Computed values

DFT-r2SCAN predicts that orthorhombic BaCa<sub>10</sub>Mg<sub>2</sub> in Fmmm has an absorption of a small sphere in water (400 to 700 nm) of 82 μm²/μm³ and an absorption of a small sphere in water (700 to 1350 nm) of 5.1 μm²/μm³.
DFT-r2SCAN gives HfTiN in Cmmm an absorption of a small sphere in water (400 to 700 nm) of 16 μm²/μm³ and an absorption of a small sphere in water (700 to 1350 nm) of 7.0 μm²/μm³.
DFT-r2SCAN predicts that trigonal BaInSn in P3m1 has an absorption of a small sphere in water (400 to 700 nm) of 14 μm²/μm³ and an absorption of a small sphere in water (700 to 1350 nm) of 4.8 μm²/μm³.
DFT-r2SCAN predicts that orthorhombic Y<sub>2</sub>RuPtAl<sub>4</sub> in Amm2 has an absorption of a small sphere in water (400 to 700 nm) of 18 μm²/μm³ and an absorption of a small sphere in water (700 to 1350 nm) of 6.1 μm²/μm³.
DFT-r2SCAN gives orthorhombic Zr<sub>5</sub>Si<sub>2</sub>Se<sub>2</sub> in Cmce an absorption of a small sphere in water (400 to 700 nm) of 17 μm²/μm³ and an absorption of a small sphere in water (700 to 1350 nm) of 5.3 μm²/μm³.
DFT-r2SCAN gives Sr3AgGa2 in Cmmm an absorption of a small sphere in water (400 to 700 nm) of 33 μm²/μm³ and an absorption of a small sphere in water (700 to 1350 nm) of 6.0 μm²/μm³.
DFT-r2SCAN gives YScAl in Cmcm an absorption of a small sphere in water (400 to 700 nm) of 16 μm²/μm³ and an absorption of a small sphere in water (700 to 1350 nm) of 5.1 μm²/μm³.
DFT-r2SCAN gives NbVC in P3m1 an absorption of a small sphere in water (400 to 700 nm) of 10 μm²/μm³ and an absorption of a small sphere in water (700 to 1350 nm) of 4.2 μm²/μm³.
DFT-r2SCAN predicts that rhombohedral LaZr<sub>4</sub>S<sub>8</sub> in R-3m has an absorption of a small sphere in water (400 to 700 nm) of 11 μm²/μm³ and an absorption of a small sphere in water (700 to 1350 nm) of 17 μm²/μm³.
DFT-r2SCAN gives tetragonal BaMnGe in P4/nmm an absorption of a small sphere in water (400 to 700 nm) of 14 μm²/μm³ and an absorption of a small sphere in water (700 to 1350 nm) of 3.6 μm²/μm³.
DFT-r2SCAN gives tetragonal BaAgInSn<sub>2</sub> in I4mm an absorption of a small sphere in water (400 to 700 nm) of 17 μm²/μm³ and an absorption of a small sphere in water (700 to 1350 nm) of 5.2 μm²/μm³.
DFT-r2SCAN predicts that trigonal ordered Sr<sub>0.5</sub>Ca<sub>0.5</sub>ZnGe in P-3m1 has an absorption of a small sphere in water (400 to 700 nm) of 16 μm²/μm³ and an absorption of a small sphere in water (700 to 1350 nm) of 2.1 μm²/μm³.
DFT-r2SCAN predicts that monoclinic ScZr in C2/m has an absorption of a small sphere in water (400 to 700 nm) of 14 μm²/μm³ and an absorption of a small sphere in water (700 to 1350 nm) of 5.1 μm²/μm³.
DFT-r2SCAN predicts that tetragonal SmFe4Al8 in I4/mmm has an absorption of a small sphere in water (400 to 700 nm) of 14 μm²/μm³ and an absorption of a small sphere in water (700 to 1350 nm) of 5.5 μm²/μm³.
DFT-r2SCAN predicts that ScRhSn in P-62m has an absorption of a small sphere in water (400 to 700 nm) of 11 μm²/μm³ and an absorption of a small sphere in water (700 to 1350 nm) of 5.2 μm²/μm³.
DFT-r2SCAN predicts that orthorhombic Hf<sub>2</sub>ZnAl<sub>5</sub> in Pbam has an absorption of a small sphere in water (400 to 700 nm) of 13 μm²/μm³ and an absorption of a small sphere in water (700 to 1350 nm) of 7.2 μm²/μm³.
DFT-r2SCAN gives tetragonal Nb<sub>4</sub>MoGe<sub>3</sub> in I4/mcm an absorption of a small sphere in water (400 to 700 nm) of 12 μm²/μm³ and an absorption of a small sphere in water (700 to 1350 nm) of 3.9 μm²/μm³.
DFT-r2SCAN predicts that tetragonal Rh<sub>5</sub>Zn<sub>4</sub>Ga in P4/mmm has an absorption of a small sphere in water (400 to 700 nm) of 19 μm²/μm³ and an absorption of a small sphere in water (700 to 1350 nm) of 7.9 μm²/μm³.
DFT-r2SCAN predicts that orthorhombic Sc<sub>5</sub>Rh<sub>3</sub> in Cmmm has an absorption of a small sphere in water (400 to 700 nm) of 16 μm²/μm³ and an absorption of a small sphere in water (700 to 1350 nm) of 5.5 μm²/μm³.
r2SCAN+rVV10 gives tetragonal In<sub>2</sub>GeTe<sub>4</sub> in I-42m an absorption of a small sphere in water (400 to 700 nm) of 8.0 μm²/μm³ and an absorption of a small sphere in water (700 to 1350 nm) of 2.3 μm²/μm³.
r2SCAN+rVV10 gives orthorhombic LaSn<sub>2</sub>S<sub>4</sub> in Cmcm an absorption of a small sphere in water (400 to 700 nm) of 7.7 μm²/μm³ and an absorption of a small sphere in water (700 to 1350 nm) of 3.8 μm²/μm³.
r2SCAN+rVV10 predicts that monoclinic NbSe<sub>3</sub> in P2<sub>1</sub>/m has an absorption of a small sphere in water (400 to 700 nm) of 11 μm²/μm³ and an absorption of a small sphere in water (700 to 1350 nm) of 5.4 μm²/μm³.
r2SCAN+rVV10 predicts that orthorhombic Ba<sub>2</sub>ZnBiAs in Cmc2<sub>1</sub> has an absorption of a small sphere in water (400 to 700 nm) of 9.5 μm²/μm³ and an absorption of a small sphere in water (700 to 1350 nm) of 1.9 μm²/μm³.
DFT-r2SCAN predicts that tetragonal Y<sub>2</sub>MgSi<sub>2</sub> in P4/mbm has an absorption of a small sphere in water (400 to 700 nm) of 12 μm²/μm³ and an absorption of a small sphere in water (700 to 1350 nm) of 5.2 μm²/μm³.